DFT results

P_O (next to 2 Ca and 4 Sr) in CaSr3O4 (Pm-3m, No. 221) (1 of 16 replaced) was studied in DFT (r2SCAN) (remark: doubtful), where its largest spin moment on one atom equals 0.594 μB.